First-principles data

Within DFT-HSE06, SrAlSiH(11$\bar{2}$0) surface [No. 156] (4.2 Å film) is found to have a calculated smallest direct gap of 1.567 eV. Within DFT-r2SCAN, La substituting for Sc ($\mathrm{La_{Sc}}$) in ScIrAu$_2$ [No. 123] (1 in 8) is found to have an electronic DOS in a window of about ±0.4 eV centered on the Fermi energy of 0.186 states/eV per atom. Ga$_2$AlN$_2$As(100) surface [No. 44] (6.8 Å film) was studied in DFT (LDA), where its electronic DOS in a window of about ±0.2 eV centered on the Fermi energy equals 0.084 states/eV per atom. Li substituting for Sb ($\mathrm{Li_{Sb}}$) in Sb$_2$Se$_2$Te [No. 166] (1 in 26) was studied in DFT-HSE06 (remark: doubtful: the k-mesh, or the interpolation on it, may be too coarse), where its calculated largest spacing between adjacent energy levels near the Fermi level equals 0.735 eV. ordered CdS$_{0.75}$Se$_{0.25}$ [No. 115] was studied in DFT-r2SCAN, where its lattice constant a equals 4.204 Å and its lattice parameter c equals 11.86 Å. Within DFT-HSE06, Mg$_{14}$InBi [No. 123] is found to have an electronic DOS in a window of about ±0.4 eV centered on the Fermi energy of 0.365 states/eV per atom. Within DFT (LDA), NaCl-type indium(II) selenide(001) surface (17.4 Å film) (remark: doubtful: it includes the strain energy of another functional's geometry) is found to have a surface energy σ of 0.41 J/m². Ti$_3$Pd$_4$In$_2$(10$\bar{1}$0) surface [No. 164] (15.4 Å film) was studied in DFT-HSE06, where its calculated energy gap equals 0.00 eV. WCoGe(10$\bar{1}$0) surface [No. 189] (15.6 Å film) was studied in MACE-MPA-0 (machine-learned potential), where its surface energy σ equals 2.31 J/m². The (11-20) surface of Ta2AlC MAX phase [P63/mmc] (4.6 Å film) was studied in DFT-HSE06 (remark: doubtful: it includes the strain energy of another functional's geometry), where its surface energy σ equals 2.93 J/m². Within DFT-PBEsol, Sr$_2$Pd$_2$Ag(100) surface [No. 127] (14.8 Å film) is found to have an electronic DOS in a window of about ±0.2 eV centered on the Fermi energy of 0.412 states/eV per atom. Within DFT-r2SCAN, Ti2Ru3Sb2 [R3m] is found to have a hole effective mass (harmonic mean over directions) of 0.633 m_0. Be substituting for Bi ($\mathrm{Be_{Bi}}$) in rhombohedral bismuth iron oxide [No. 161] (1 in 8) was studied in DFT-PBEsol, where its net spin magnetization integrated over the cell equals 0.978 Bohr magnetons and its largest local magnetic moment (spin contribution) equals 3.342 Bohr magnetons. Within DFT-PBEsol, Ni$_2$Sn$_2$Sb [No. 11] is found to have an atomic volume of 18.5 Å³ per atom. Within DFT-HSE06, Zn substituting for Cu ($\mathrm{Zn_{Cu}}$) (5-fold site) in CaCu$_2$As$_2$ [No. 67] (1 in 12) is found to have an electronic DOS in a window of about ±0.4 eV centered on the Fermi energy of 0.201 states/eV per atom. Mg$_2$PtPd$_3$(100) surface [No. 65] (4.0 Å film) was studied in DFT-r2SCAN (remark: doubtful), where its electronic DOS in a window of about ±0.2 eV centered on the Fermi energy equals 0.614 states/eV per atom. Pd substituting for Pt ($\mathrm{Pd_{Pt}}$) in Y$_4$PtIn$_3$ [No. 123] (1 in 4) was studied in r2SCAN+SOC, where its electronic DOS in a window of about ±0.4 eV centered on the Fermi energy equals 0.567 states/eV per atom. Within HISS, La$_2$WN$_4$(010) surface [No. 70] (8.0 Å film) is found to have a calculated energy gap of 2.19 eV. Sc4Co2Au [R-3m] was studied in WC, where its calculated energy gap equals 0.00 eV. Within DFT-HSE06, As substituting for Sn ($\mathrm{As_{Sn}}$) (site 1 of 4) in ordered Sn$_{0.4}$Ge$_{0.6}$ [No. 8] (1 in 12) is found to have a substitutional energy of 0.59 eV. Sc$_3$Ti$_2$N$_4$ [No. 12] was studied in MACE-MPA-0 (machine-learned potential), where its atomic volume equals 12.0 Å³ per atom. Zr substituting for Ti ($\mathrm{Zr_{Ti}}$) in TiNb$_3$C$_2$As$_2$ [No. 156] (1 in 4) was studied in DFT-r2SCAN, where its lattice constant a equals 3.322 Å, its lattice parameter c equals 11.94 Å, its avg. dopant–NN distance (3 neighbors) equals 2.288 Å and its volume change per atom equals 1.423 %. A neutral Ir-site vacancy ($\mathrm{V_{Ir}}$) (site 1 of 3) in Y$_2$Ir$_4$Ge$_3$Si [No. 115] (30-atom cell, from the pure elements) was studied in DFT-HSE06 (remark: doubtful: it includes the strain energy of another functional's geometry), where its defect formation enthalpy ΔH$_f$ equals 1.95 eV. Ga$_2$Al$_3$AsSb$_4$(010) surface [No. 8] (6.4 Å film) was studied in sX-LDA, where its IP equals 5.39 eV.